Simulation summary

Q: What does r2SCAN+rVV10 give for K2HgGeTe4 (space group I-42m)?
A: The enthalpy of formation is -0.63 eV/atom.

Task: estimate the DFT-r2SCAN result for MgAu5Ga (space group P4/mmm).
Answer: enthalpy of formation -0.28 eV/atom

Task: estimate the DFT-r2SCAN result for Mn2Pd5In (space group Pbam).
Answer: enthalpy of formation -0.53 eV/atom

Q: What does DFT-r2SCAN give for Co2FePb (space group Fm-3m)?
A: The enthalpy of formation is 0.29 eV/atom.

Task: estimate the DFT-r2SCAN result for Sc3SiSe2 (space group Immm).
Answer: enthalpy of formation -1.54 eV/atom

Q: What does r2SCANh give for SrAs2 (space group P21/m)?
A: The enthalpy of formation is -0.91 eV/atom.

Q: What does DFT-r2SCAN give for ordered Mg0.2Zn0.8O (space group Cmc21)?
A: The enthalpy of formation is -1.89 eV/atom.

Task: estimate the DFT-r2SCAN result for lithium monouranate (space group Pnma).
Answer: enthalpy of formation -2.92 eV/atom
Experimentally, Li2UO4 (Pnma) has a formation enthalpy of -1967.4 kJ/mol, or -2.913 eV/atom (298.15 K, solution calorimetry).

Task: estimate the r2SCANh result for bismuth indate (space group Pna21).
Answer: enthalpy of formation -1.51 eV/atom

Task: estimate the DFT-r2SCAN result for Cu7Zn4Ge (space group P1).
Answer: enthalpy of formation -0.05 eV/atom

Task: estimate the r2SCAN+rVV10 result for ordered Mg0.75Cd0.25S (space group Cmmm).
Answer: enthalpy of formation -1.44 eV/atom

Task: estimate the r2SCAN+rVV10 result for Ti5Sb3 (space group P63/mcm).
Answer: enthalpy of formation -0.57 eV/atom

Q: What does DFT-r2SCAN give for Y3Mg3N (space group Fd-3m)?
A: The enthalpy of formation is -0.58 eV/atom.

Task: estimate the DFT-r2SCAN result for Ba2Ni2CuN2 (space group Cmce).
Answer: enthalpy of formation -0.46 eV/atom

Task: estimate the r2SCAN+rVV10 result for Li4Rh8SbTe3 (space group Pm-3m).
Answer: enthalpy of formation -0.44 eV/atom

Q: What does r2SCAN+rVV10 give for sodium orthoplumbate (space group P-1)?
A: The enthalpy of formation is -1.46 eV/atom.